Formula, Symmetry, Case, Method, Result
CrB-type NbB, -, temperature: 1200, "PET-MAD, by classical dynamics at 300 K", αL(300 K) from MD with a universal MLIP 6.5 ppm/K
monoclinic Sn2(SO4)F2, C2/c, -, r2SCAN+rVV10, static k value 17
monoclinic KAsH2, C2, -, PBEsol, atomic volume 20 Å3/atom
2H-MoTe2, -, -, r2SCAN+D4 with independent particles and HSE06's gap, spread in the absorption edge across light polarizations 0.46 eV
orthorhombic BiSBr, Pnma, -, r2SCAN+rVV10 with independent particles and r2SCAN+rVV10's gap, IPA optical dielectric constant 8.78; spread in the absorption edge across light polarizations 0.27 eV
orthorhombic GeBrF, P2_12_12_1, -, r2SCAN+rVV10, enthalpy of formation -1.4 eV per atom
tetragonal KBrCl, I4/mmm, -, HSE06, calculated E_gap 3.4 eV
tetragonal BaMgSbF, P4/nmm, -, r2SCAN+rVV10, pressure dependence of the mean index of refraction d⟨n⟩/dP 5.91 10⁻³ per GPa; maximum stress-optic coefficient 16.54 per TPa; maximum acousto-optic figure of merit M2 for longitudinal waves 13.79 10⁻¹⁵ s³/kg; largest Brillouin scattering figure of merit n⁷p²/ρv 137 10⁻⁹ m² s/kg